Computed values

At the DD-r²SCANH level, orthorhombic AlGaSiO5 (Cmc21) shows a computed energy gap of 7.87 eV.
At the GGA-PBEsol level, a (100)-oriented film of Mo2CoB2 (thickness: approx. 11 Å) shows a computed energy gap of 0.00 eV.
At the HSE level, the (100) surface of BaRh2GeP (I4mm) (4.0 Å film) shows a computed energy gap of 0.00 eV.
According to HSE, the (110) facet of tetragonal Zr2TiAu (P4/mmm) (6.6 Å thin film) has a computed energy gap of 0.00 eV.
According to EV93, the (100) surface of BaZnGe3 (I4mm) (9.4 Å film) has a computed energy gap of 0.00 eV.
At the GGA-PBEsol level, the (10-10) facet of hexagonal LuAuIn (P-62m) (20.0 Å thin film) shows a computed energy gap of 0.00 eV.
According to HSE12s, the (001) surface of Au3Ag6In2 (C2/m) (10.1 Å film) has a computed energy gap of 0.00 eV.
At the HSE03 level, tetragonal Ti4CrN4 (I4/m) shows a computed energy gap of 0.00 eV.
At the HSE06+D3(BJ) level, HfZrTaTe4Se2 (Cm) shows a computed energy gap of 0.00 eV.
At the DD-RSH-CAM level, monoclinic Li4SrBi2 (C2/m) shows a computed energy gap of 0.88 eV.
At the HSE level, a (001)-oriented film of AuIn (~13 Å thick, outermost In replaced by Ag) shows a computed energy gap of 0.00 eV.
According to GGA-PBEsol, the (010) facet of monoclinic HgTl2SnI4 (C2/m) (7.0 Å thin film) has a computed energy gap of 1.32 eV.
At the vdW-DF-cx level, the (010) facet of monoclinic FeCoPt2 (Cm) (5.4 Å thin film) shows a computed energy gap of 0.00 eV.
According to r²SCAN+rVV10, rhombohedral LaH2I (R-3m) has a computed energy gap of 2.56 eV.
At the PBEsol+D3(BJ) level, tetragonal SrMgZn (P4/nmm) shows a computed energy gap of 0.00 eV.
At the GGA-PBEsol level, the (001) facet of tetragonal MgHf4N5 (I4/m) (8.9 Å thin film) shows a computed energy gap of 0.00 eV.